Simulation summary

crystal  case  theory  remark  result
amorphous Al2O3 surface with an OH density of 7.2 nm⁻²  reaction O-H* + Ru(tmm)(CO)3 → O-Ru(CO)3(tmm·H)* (Ru(tmm)(CO)3 = tricarbonyl(trimethylenemethane)ruthenium) at a full inhibitor layer of acetic acid (bound by AcOH + OH* → C2H3O2* + H2O; 5.4 per nm²), 1.11 nm² cell, gas at 10 Pa  transition-state theory on ωB97M-V//r2SCAN+rVV10  not checked against measurements; a surface atom is drawn up, over an unknown barrier; from a constrained structure, not a true saddle; one patch of a glass that a learned potential made; the final products' energy is unknown; the reference layer relaxed to a lower form; the slab has a lower form; with estimated vibrations  log10(r_net / s⁻¹) per site at 150 °C, competing reactions neglected -44.0; log10(r_net / s⁻¹) per site at 250 °C, competing reactions neglected -35.9; log10(r_net / s⁻¹) per site at 350 °C, competing reactions neglected -30.4
clean TiN (100) facet  reaction MoF6 → MoF5* + F* at a full inhibitor layer of acetic acid (bound by AcOH → C2H3O2* + ½ H2; 5.6 per nm²), 1.78 nm² cell, gas at 10 Pa  transition-state theory on r2SCAN+rVV10  not checked against measurements; each molecule is taken to wait as the bound ion; from a constrained structure, not a true saddle; other bonds change too; the adsorbed precursor is ionized, so this holds only at about one per cell; the inhibitors move aside, over an unknown barrier; the product can fall back, so it assumes a further step that takes 1 s; the top may be a constrained point on the way into the layer; with estimated vibrations  log10(r_net / s⁻¹) per site at 250 °C, competing reactions neglected -1.7; log10(r_net / s⁻¹) per site at 400 °C, competing reactions neglected -1.6; log10(r_net / s⁻¹) per site at 550 °C, competing reactions neglected -2.5
amorphous SiO2 surface with an OH density of 4.1 nm⁻²  reaction O-[C2H6ClSi]* + MoO2Cl2 → O-MoOCl2(O[C2H6ClSi])* at a full inhibitor layer of dichlorodimethylsilane (bound by SiMe2Cl2 + H* → SiC2H6Cl* + HCl; 2.8 per nm²), 1.45 nm² cell, gas at 10 Pa  transition-state theory on rev-vdW-DF2//r2SCAN+rVV10  not checked against measurements; one patch of a glass that a learned potential made; the product can fall back, so it assumes a further step that takes 1 s; the slab has a lower form; with estimated vibrations  log10(r_net / s⁻¹) per site at 250 °C, competing reactions neglected -13.4; log10(r_net / s⁻¹) per site at 400 °C, competing reactions neglected -12.1; log10(r_net / s⁻¹) per site at 550 °C, competing reactions neglected -12.4
clean W(110) surface  reaction HfCp(NMe2)3 → Hf(C5H5)(NMe2)2* + NMe2* (HfCp(NMe2)3 = (cyclopentadienyl)tris(dimethylamido)hafnium) at a full inhibitor layer of acetic acid (bound by AcOH → C2H3O2* + ½ H2; 7.4 per nm²), less one molecule per cell,, 1.48 nm² cell, gas at 10 Pa  transition-state theory on optB88-vdW//r2SCAN+rVV10  not checked against measurements; from a constrained structure, not a true saddle; the final products' energy is unknown; the inhibitors move aside, over an unknown barrier; with estimated vibrations  log10(r_net / s⁻¹) per site at 150 °C, competing reactions neglected -62.0; log10(r_net / s⁻¹) per site at 250 °C, competing reactions neglected -51.5; log10(r_net / s⁻¹) per site at 350 °C, competing reactions neglected -44.3
amorphous Si3N4 with 4.3 NH2 and 4.3 NH per nm²  reaction [C4H8O]* + Ru(chd)(CO)3 → [C4H8O]Ru(chd)(CO)2* + CO (Ru(chd)(CO)3 = tricarbonyl(1,3-cyclohexadiene)ruthenium) at a full inhibitor layer of butanal (bound by butanal → C4H8O*; 0.9 per nm²), 1.16 nm² cell, gas at 10 Pa  transition-state theory on HSE06-D3(BJ)//r2SCAN+rVV10  not checked against measurements; a structure isn't fully relaxed; from a constrained structure, not a true saddle; its edge-sharing tetrahedra may be unusually reactive; one patch of a glass that a learned potential made; the final products' energy is unknown; the slab has a lower form; with estimated vibrations  log10(r_net / s⁻¹) per site at 150 °C, competing reactions neglected -43.4; log10(r_net / s⁻¹) per site at 250 °C, competing reactions neglected -35.3; log10(r_net / s⁻¹) per site at 350 °C, competing reactions neglected -29.8
amorphous HfO2 with 6.7 OH per nm²  reaction APTES → C9H22NO3Si* + H* (by N-H scission; APTES = (3-aminopropyl)triethoxysilane), 1.19 nm² cell, gas at 10 Pa  transition-state theory on rev-vdW-DF2//r2SCAN+rVV10  this method missed its lab check on sticking probabilities; a by-product's leaving isn't counted; a higher saddle may lie on the way; an unconfirmed saddle; one patch of a glass that a learned potential made; the product can fall back, so it assumes a further step that takes 1 s; with estimated vibrations  log10(r_net / s⁻¹) per site at 150 °C, competing reactions neglected -11.1; log10(r_net / s⁻¹) per site at 250 °C, competing reactions neglected -10.1; log10(r_net / s⁻¹) per site at 350 °C, competing reactions neglected -11.2; log10(r_net / s⁻¹) per site at 450 °C, competing reactions neglected -12.0
hydroxylated monoclinic ZrO2(-111) with 4.5 bridging OH nm⁻²  reaction C5H7O2* + H2O → Hacac + OH* at a full inhibitor layer of acetylacetone (enol) (bound by Hacac + OH* → C5H7O2* + H2O; 3.0 per nm²), 1.33 nm² cell, gas at 10 Pa  transition-state theory on r2SCAN+rVV10  this method missed its lab check on layers' densities and losses; an upper limit; the loss may only thin the layer  log10(r_net / s⁻¹) per site at 150 °C, competing reactions neglected -8.4; log10(r_net / s⁻¹) per site at 250 °C, competing reactions neglected -6.8; log10(r_net / s⁻¹) per site at 350 °C, competing reactions neglected -5.7; log10(r_net / s⁻¹) per site at 450 °C, competing reactions neglected -4.8
AlN(0001) with three NH2 and one NH3 per four surface Al atoms  reaction N-H* + MoCl5 → N-MoCl4* + HCl, 1.00 nm² cell, gas at 10 Pa  transition-state theory on HSE06-D3(BJ)//r2SCAN+rVV10  r2SCAN+rVV10 missed its lab check on sticking probabilities; a lower path may exist; a proton moves first, over the path's highest saddle; includes a surface proton's move; other bonds change too; the polar slab has an unscreened field  log10(r_net / s⁻¹) per site at 150 °C, competing reactions neglected 2.1; log10(r_net / s⁻¹) per site at 250 °C, competing reactions neglected 1.5; log10(r_net / s⁻¹) per site at 350 °C, competing reactions neglected 1.1; log10(r_net / s⁻¹) per site at 450 °C, competing reactions neglected 0.8